formula  space group  system  theory  surface energy [J/m²]
Na4Hf3Be8 (0001)  R-3m  alt. termination  r2SCAN+rVV10  0.26
V2C  P-31m  (10-11) surface  DFT (r2SCAN)  3.08
SrScHf2N4  R-3m  (01-15) surface  DFT (r2SCAN)  1.51
Y2WC2 (010)  C2/c  -  DFT (r2SCAN)  1.52